{"compound": "clean Mo(110) compared with amorphous SiO2 with an OH density of 4.1 nm⁻²", "system": "initial uptake of MoCl5 after the inhibitor 1-hexyne (100 Pa; a full layer wherever it stays), 10 Pa precursor partial pressure", "method": "transition-state theory on optB88-vdW//r2SCAN+rVV10 (no better than guessing on published processes)", "remark": "r2SCAN+rVV10 missed its lab check on sticking probabilities; first steps on ideal surfaces, not a film's selectivity; one patch of a glass that a learned potential made; the slab has a lower form; this approach missed its lab check on selectivity; uptake on Mo(110) may be too low; uptake on SiO2 may be too low", "log10 of the relative uptake rate on Mo(110) versus SiO2 at 250 °C": -32.0, "log10 of the relative uptake rate on Mo(110) versus SiO2 at 400 °C": -25.6, "log10 of the relative uptake rate on Mo(110) versus SiO2 at 550 °C": -21.2}
{"compound": "first transition state in the aqueous oxidation of the Ge-Si bond of GeH(GeH3)(SiH3)-SiH3 (a cluster model of SiGe) by HO2⁻", "system": "3 further explicit waters, etchant at 1 mol/L, multistep oxidation; at this point: Si-O forms", "method": "ωB97M-V/SMD//B3LYP-D4", "Ge-Si Wiberg bond order (bond to the leaving group)": 0.98, "partial charge on the central Ge from IAO population analysis [e]": -0.07, "IAO atomic charge on the departing Si atom [e]": 0.49}